Calculated properties

* trimagnesium diantimonide (P$\bar{3}$m1), under uniaxial strain of +0.5% in the [0001] direction: HSE06 computed minimum direct band gap 1.756 eV
* YInOSe$_2$ (P4/nmm): AM05 computed minimum direct band gap 0.740 eV
* SnTe (Pnma): rVV10 computed minimum direct band gap 0.488 eV [measured: SnTe (Fm-3m): band gap = 0.18 eV]
* Cs$_2$LiAlCl$_6$ (Fm$\bar{3}$m), at 0.5 GPa: GW (G₀W₀@HSE06) computed minimum direct band gap 7.079 eV
* SrHfN$_2$ (R$\bar{3}$m), constrained to the CaHfN$_2$ lattice: HSE06 computed minimum direct band gap 1.507 eV
* Cd$_5$MgSTe$_5$ (P3m1): HSE06 computed minimum direct band gap 1.320 eV
* LiZn$_2$ScO$_4$ (I$\bar{4}$2m), constrained to the LiZn$_2$AlO$_4$ lattice: r2SCAN computed minimum direct band gap 3.595 eV
* Cd$_2$SeTe (P3m1): r²SCAN+SOC computed minimum direct band gap 0.354 eV